## Ti3Au2Ga (P4/mmm)
PBEsol results
lowest zone-centre optic mode frequency (negative when imaginary): 66.08 cm-1
phonon-induced electrical resistivity parallel to the basal plane at 300 K: 19.37 μΩ-cm
phonon resistivity ρ<sub>ph</sub> parallel to c at T = 300 K: 50.27 μΩ-cm
electron-phonon interaction constant lambda: 0.492
electron mean free path at 300 K: 3.988 nm

## tetragonal ZrTi2AgN (P4/mmm)
HSE06 results
computed E<sub>g</sub>: 0.0 eV

## Sn2SSe (R-3m)
PBEsol results
volume per atom: 25 Å^3/atom

## orthorhombic W<sub>2</sub>Ru<sub>5</sub>Al (Amm2)
PBEsol results
remark: without LO-TO splitting
top zone-centre optical mode: 353 cm-1

## monoclinic Mg<sub>3</sub>ZnO<sub>4</sub> (C2/m), -0.75% biaxial strain in the (100) plane
PBEsol results
remark: without LO-TO splitting
top zone-centre optical mode: 557 cm-1

## tetragonal Pt<sub>3</sub>Pd (I4/mmm), +1.5% biaxial strain in the (001) plane
EAM (force field) results
strain energy per atom: 4.448 meV/atom
mean in-plane normal stress in the tension-positive convention: 3.047 GPa

## monoclinic TaVPd<sub>10</sub> (C2/m)
HSE06 results
electronic DOS in a window of about ±0.4 eV centered on the Fermi energy: 0.345 states/eV per atom
spin polarization near E<sub>F</sub>: 8.92 %
largest single-site spin moment (m<sub>max</sub>): 1.965 μ_B

## rhombohedral Sc<sub>2</sub>InAl<sub>2</sub>N<sub>5</sub> (R3m)
HSE06 results
computed E<sub>g</sub>: 2.0 eV

## YRhCoP2 (I-4m2)
PBEsol+DMFT results
remark: not the ground state
computed E<sub>g</sub>: 0.0 eV

## tetragonal Li<sub>2</sub>Be<sub>2</sub>PAs (P4mm)
PET-OMat-S (machine-learned potential) results
bulk modulus B<sub>0</sub>: 57 GPa

## orthorhombic TiTa<sub>2</sub>Ge<sub>2</sub>Si<sub>4</sub> (C222)
AM05 results
remark: doubtful: it includes the strain energy of another functional's geometry
heat of formation: -0.6 eV/atom

## trigonal SrCu<sub>2</sub>F<sub>6</sub> (P-31m)
r²SCAN results
remark: doubtful: the result may have an error that comes from the set-up or the analysis; without LO-TO splitting
top zone-centre optical mode: 456 cm-1

## monoclinic W<sub>2</sub>TiMoSi<sub>4</sub> (Pm)
MACE-MPA-0 (machine-learned potential) results
lowest zone-centre optic mode frequency (negative when imaginary): 65.75 cm-1

## trigonal YTlGeBr<sub>6</sub> (P312)
SevenNet-l3i5 (machine-learned potential) results
volume per atom: 38 Å^3/atom

## tetragonal ScInAl<sub>2</sub>N<sub>4</sub> (P-4m2), +1.2% biaxial strain in the (100) plane
PET-MAD-S 1.6 (machine-learned potential) results
mean phonon thermal conductivity κ<sub>ph</sub> at a temperature of 300 K: 67.16 W/m-K
phonon thermal conductivity κ<sub>ph</sub> in the plane normal to c at 300 K: 85.24 W/m-K
phonon thermal conductivity along the c-axis at 300 K: 31.00 W/m-K
κ<sub>l</sub>,avg (300 K, no isotope scattering): 67.43 W/m-K

## Co2AlSi2 (P-3m1), +1% biaxial strain in the (0001) plane
PBEsol+DMFT results
maximum long-time d-shell magnetic moment in the paramagnetic phase: 0.038 μ_B
largest equal-time local magnetic moment of any d shell: 1.290 μ_B
ratio of the quasiparticle effective mass to the band mass: 1.190

## tetragonal ditungsten boride (W<sub>2</sub>B) (I4/mcm), -0.75% biaxial strain in the (110) plane
r²SCAN results
unit-cell parameter a: 5.557 angstrom
c-axis lattice parameter: 4.721 angstrom
ρ: 17.24 g/cm³
mean distance to the closest neighbouring atom: 2.372 angstrom
min. B–1NN distance: 2.361 angstrom
longest B bond length in the first coordination shell: 2.386 angstrom
experiment: unstrained W2B (γ, tetragonal, I4/mcm): a = 5.564, c = 4.74 Å, density 17.14 g/cm³

## LaSc2InN4 (I4/mmm)
PBEsol results
volume per atom: 13 Å^3/atom

## L12-ordered Ni<sub>3</sub>Co, +0.8% biaxial strain in the (001) plane
PET-OMat-S (machine-learned potential) results
lowest zone-centre optic mode frequency (negative when imaginary): 192.0 cm-1

## ZrMoV4 (F-43m)
PET-OMat-S (machine-learned potential) results
heat of formation: 0.0 eV/atom

## tetragonal BaAuGaSn<sub>2</sub> (I4mm)
optB86b-vdW results
electronic DOS in a window of about ±0.2 eV centered on the Fermi energy: 0.342 states/eV per atom

## cubic Mg<sub>4</sub>ZnCd<sub>3</sub>Ga<sub>4</sub> (P-43m)
r²SCAN results
volume per atom: 21 Å^3/atom

## monoclinic Ni<sub>3</sub>NCl<sub>2</sub>I (Pm)
PBEsol results
lowest zone-centre optic mode frequency (negative when imaginary): 62.73 cm-1

## L12 TiIr<sub>3</sub> (Pm-3m)
vdW-DF-C09 results
electronic DOS in a window of about ±0.4 eV centered on the Fermi energy: 0.698 states/eV per atom

## trigonal TaWSiC<sub>3</sub> (P3m1)
RPA@PBEsol results
remark: doubtful: it includes the strain energy of another functional's geometry
heat of formation: 0.2 eV/atom

## monoclinic AuGeAs<sub>2</sub> (C2/m)
HSE06 results
volume per atom: 20 Å^3/atom

## rhombohedral TaV<sub>5</sub>C<sub>3</sub> (R3), on the lattice of TaNb5C3
r²SCAN results
mean distance to the closest neighbouring atom: 2.119 angstrom
⟨d<sub>NN</sub>⟩ (V site, 3-fold coordination): 2.114 angstrom

## tetragonal Li<sub>2</sub>SrSnTe<sub>4</sub> (I-42m)
r2SCAN+D3(BJ)-ATM results
directional harmonic mean hole mass ⟨1/m<sub>h</sub>*⟩⁻¹: 0.506 m0

## monoclinic Mg<sub>2</sub>ZnCd<sub>3</sub>Se<sub>3</sub>Te<sub>3</sub> (Cm)
HSE06 results
heat of formation: -0.8 eV/atom

## SnSi4C5 (Imm2)
PET-OMAD-S (machine-learned potential) results
remark: without LO-TO splitting
top zone-centre optical mode: 845 cm-1

## MgSeO4 (I-4), +1.5% biaxial strain in the (001) plane
PBE0+SOC results
computed E<sub>g</sub>^dir: 7.055 eV

## tetragonal Ti<sub>6</sub>Mo<sub>3</sub>WAl<sub>2</sub> (I4mm)
r2SCAN+SOC results
electronic DOS in a window of about ±0.4 eV centered on the Fermi energy: 0.951 states/eV per atom
alloy formation enthalpy from the P4/mmm parent compounds Ti<sub>3</sub>Mo<sub>2</sub>Al and Ti<sub>3</sub>W<sub>2</sub>Al: 0.706 meV/atom